Calculated properties

1. intermetallic ZrZnCuIn in #216: GGA-PBEsol bulk elastic modulus 116 GPa